bond scission of adsorbed MoO2Br2 that gives MoO2Br* and Br* on molybdenum (111) by r²SCAN+rVV10//rev-vdW-DF2 (remark: this method puts whole depositions too far uphill) -> reaction energy E_rxn, non-interacting separate adsorbates -0.67 eV
cubic indium oxide, Ru substitutional on In, charge +2, spin 3/2, on the In site with 6 O at a mean 2.18 Å, about S6 symmetry, nucleus: O with 4 In at 2.10 to 2.26 Å, 4.04 Å from the atom with the most spin, mean of 6 alike by HSE06 -> p-orbital spin population in the atom's PAW sphere 0.017 electrons
wurtzite AlN co-doped with Zn (8.33% of cation sites) and Hf (8.33% of cation sites), (0001) film, -1% biaxial strain, one Al40Zn4Hf4N48 SQS by r2SCAN (remark: not checked against measurements) -> κ⊥ (static, perpendicular to c, fixed strain) 8.43, κ33 (static, fixed strain) 11.13
aqueous GeH2(OH)-TeGeH3 + HBr reaction (Ge–Te cleavage, GeTe cluster model), direct mechanism with no adduct intermediate, 3 additional explicit waters, preformed etchant complex at 1 mol/L by LC-ωPBE-D3(BJ)/SMD//B3LYP-D4 (remark: this method missed its lab check) -> Gibbs free energy of the reactant complex relative to the separated reactants at 25 °C 11.2 kJ/mol, product-complex free energy at 25 °C, referenced to the free reactants 43.1 kJ/mol
crystalline InGaZnO4 (R3m) at a substitutional Sn doping level of 3.1×10²¹/cm³ (In-site fraction 25%), Ga and Zn ordered into separate layers, periodic impurities in the neutral charge state, lattice vectors from r2SCAN before doping, SOC off by LAK on r²SCAN geometries (remark: not checked against measurements) -> EF − E_CBM of the pure host at equal electron concentration with a homogeneous compensating background charge 1.961 eV
In-Ga-Zn oxide (amorphous, 1:2:1 metal atomic ratio), Ga atom (bonded to 5 O at 1.84 to 2.32 Å), quenched, defect-free, sample ID 4 by r2SCAN (remark: such values missed their lab check; a learned potential made the glass) -> NQCC C_Q for Ga-71 25.7 MHz, electric field gradient asymmetry parameter 0.63
amorphous SiO2 with a surface OH density of 4.1 nm⁻², band of the antisymmetric Si-O stretch of O bonded to two Si (the lower in wavenumber of 2 such; one mode per cell) at the reacting site after the step O-H* + O-SiH3* → (O)2SiH2* + H2 (earlier: SiH3(NiPr2) binds at O-H and loses NiPr2 as HNiPr2), in-plane cell area of 1.5 nm² by r²SCAN+rVV10 (remark: not checked against measurements; one small patch, and a learned potential made the glass; the product may have lower forms) -> out-of-plane IR intensity per cell 11 km/mol
amorphous In-Ga-Zn oxide (In:Ga:Zn = 1:1:2), In atom (neighbours O at 2.08, 2.12, 2.12 and 2.18 Å; nearest metal Zn at 2.81 Å; 1.96 Å from the defect) with the most spin in its sphere at an O vacancy (charge +1; the missing O was bonded to 3 In and 1 Zn; nearest metals In at 2.0 Å, Zn at 2.0 Å, In at 2.4 Å, In at 2.8 Å and Zn at 3.7 Å) by LAK on r²SCAN geometries (remark: a learned potential made the glass; this form is never the stable one in HSE06) -> local s spin magnetization inside the PAW sphere 0.078 electrons, p-orbital spin population in the atom's PAW sphere 0.059 electrons, spin-up minus spin-down d occupation in the atom's PAW sphere 0.007 electrons